Calculated properties

Formula & Symmetry & System & Functional & Remark & Result & experiment \\
\hline
HfZrNi2Sn2 & R3m, No. 160 & - & DFT (LDA) & without LO-TO splitting & top zone-centre optical mode 240 cm-1 & - \\
Nb2WVO8 (010) surface & Cmm2, No. 35 & 10.2 Å film & revPBE & not the ground state & DOS within ~0.2 eV of EF 0.391 states/eV per atom; spin polarisation of the electronic states near the Fermi level -20.66 %; largest on-site spin moment 1.950 μB & - \\
WMoSe2Te2 & P-6m2, No. 187 & neutral tungsten on the molybdenum site, 24-atom cell & DFT-HSE06 & doubtful: the step to a band edge, which was taken from another method's bands, may not hold here & calculated width of the largest electronic gap close to EF 1.002 eV; calculated energy separation between the highest filled and lowest empty states 1.002 eV & - \\
Cd3Al2SnO8 & Cm, No. 8 & - & DFT-PBE & - & conduction-band effective mass 0.21 m_0 & - \\
chalcopyrite CuInS2 (110) surface & - & 3.9 Å film & PBE+D3 & - & E_vac − E_VBM 5.4 eV & CuInS2 (I-42d): ionisation energy = 5.05 eV \\
GaAlO3 (0001) surface & R-3, No. 148 & 13.3 Å film & DFT-PBE & doubtful: it includes the strain energy of another functional's geometry & surface formation energy 1.3 J m-2 & - \\
Ni4TiSiO8 & F-43m & Sb substituting for Ni, 1 in 8 & DFT-r2SCAN & - & net spin magnetization integrated over the cell 13 μB; largest on-site spin moment 1.626 μB & - \\
Ge3C & P3m1 & - & DFT-PBE & - & enthalpy of formation 0.6 eV per atom & - \\
HfTi2 (100) surface & C2/m, No. 12 & 9.7 Å film & DFT-r2SCAN & doubtful: it includes the strain energy of another functional's geometry & surface formation energy 1.8 J m-2 & - \\
Sn3V2O8 & C2, No. 5 & - & LDA+U & - & conduction-band effective mass 1.64 m_0 & - \\
InGa4AlP6 & R3, No. 146 & lead on the gallium site (site 1 of 2), 1 in 8 & PBE0 & doubtful & calculated width of the largest electronic gap close to EF 0.818 eV; net spin magnetization integrated over the cell 1 μB & - \\
Bi2Se3 (100) surface & Pnma, No. 62 & 17.5 Å film & HSE06@PBE & - & E_vac − E_VBM 5.6 eV & - \\